Calculated properties

Q: What does r2SCAN+rVV10 with HSE06 band edges give for Ag_i in α-GeTe (remark: a lower state may be missing; spin-orbit coupling matters here, and is left out; less sure for a partly filled d or f shell; this method missed its lab check)?
A: The (-1/+1) CTL above the VBM is 0.52 eV and the (-1/+1) CTL below the CBM is 0.20 eV.

Task: estimate the RPBE on rescaled rev-vdW-DF2 geometries result for the Si-terminated IrSi(011) slab with Ti substituted at one Si site 1.5 Å below the surface (axis convention b < a < c) (remark: the same calculation in rev-vdW-DF2 missed its lab check on pure metals; a whole plane shifted sideways, so it may depend on the slab's size).
Answer: energy to replace one silicon atom with titanium using the elemental solids as reservoirs 0.38 eV